Calculated properties

FeV2S6 (space group C2/m); vdW-DF2 (remark: doubtful); density of states N(E) averaged over approximately EF ± 0.2 eV: 0.392 states/eV per atom
La3FeAl2O9 (space group Cmmm), -0.8% uniaxial strain along [010]; r2SCAN; lattice parameter a: 5.417 Å; unit-cell edge length b: 16.11 Å; c-axis length: 3.846 Å; ρ_calc: 6.633 g/cm3; average nearest-neighbour interatomic distance: 2.038 Å; minimum first-shell coordination distance d_min of La: 2.619 Å
hexagonal Pd₂Ge (space group P6₃/mmc); HSE06 (remark: doubtful: it includes the strain energy of another functional's geometry); E_form: -0.56 eV per atom
monoclinic C₂₀H₁₈ (space group C2); HSE06+D3(BJ); theoretical Eg: 3.84 eV
BiSbTe3 (space group R3m); r2SCAN; lattice parameter a: 4.388 Å; c-axis length: 29.92 Å; ρ_calc: 7.123 g/cm3; average nearest-neighbour interatomic distance: 3.066 Å
monoclinic Ga₇Ge₅ (space group Cm); optB86b-vdW; density of states N(E) averaged over approximately EF ± 0.4 eV: 0.440 states/eV per atom
TlSe-type In₀.₅Ga₀.₅Se (space group I4/mcm), +1.6% uniaxial strain along [110]; HSE06; volume per atom: 26.5 Å^3/atom
cubic CoV (space group Pm3̄m), +0.5% uniaxial strain along [110]; CHGNet 0.3.0 (machine-learned potential); strain energy: -0.473 meV/atom; tension-positive uniaxial stress: -1.595 GPa